First-principles data

Calculations on the initial uptake of AlCl3 after the inhibitor aniline (100 Pa; a layer with a one-molecule gap in each cell wherever it stays) on bare W(110) versus amorphous Si3N4 with 4.3 NH2 and 4.3 NH per nm² (precursor at 10 Pa) with transition-state theory on rev-vdW-DF2//r2SCAN+rVV10 (no better than guessing on published processes) (remark: this method missed its lab check on sticking probabilities; first steps on ideal surfaces, not a film's selectivity; one patch of a glass that a learned potential made; the slab has a lower form; this approach missed its lab check on selectivity; uptake on Si3N4 may be too high; uptake on W(110) may be too high) yield a log10 of the uptake rate ratio of W(110) to Si3N4 at 150 °C of 0.0, a log10 of the uptake rate ratio of W(110) to Si3N4 at 250 °C of 0.0 and a log10 of the uptake rate ratio of W(110) to Si3N4 at 350 °C of 0.0.